PBE predicts that a TaWMo(100) slab (Fmm2) (slab thickness = 7.9 Å) has a near-Fermi-level density of states (DOS, window half-width ≈ 0.2 eV) of 0.974 states/eV per atom.

PBEsol gives a RuNiSi$_{4}$(101) slab (P4/mmm) (slab thickness = 6.4 Å) a work function Φ of 5.1 eV.

Measurements on unstrained ZnSe (wurtzite, P63mc) find a = 4.01, c = 6.54 Å. PBEsol predicts that wurtzite zinc selenide (+2% biaxial strain in the (0001) plane) has a unit cell dimension a of 4.059 Å and a lattice parameter c of 6.459 Å.

PBEsol gives the point defect $\mathrm{Al_{Si}}$ (next to 2 Ni and 4 Pt) in Pt$_{3}$NiSi$_{4}$ (Pm) (1 in every 16 substituted) an energy of substitution of -0.6 eV.